PBEsol predicts that orthorhombic Br3CsPb (space group Amm2) (+1.2% uniaxial strain along [010]) has a first-shell Br bond distance (max.) of 2.991 Å and a mean strain normal to the load axis of -0.216 %.

rev-vdW-DF2 gives orthorhombic AlBr2Pb2Pd3 (space group Imm2) (at 1.5 GPa) a first-shell Br bond distance (max.) of 2.882 Å and a volume change of -4.877 %.

PBE predicts that orthorhombic Br2Cs3O2Rb3 (space group Fmmm) has a first-shell Br bond distance (max.) of 4.115 Å.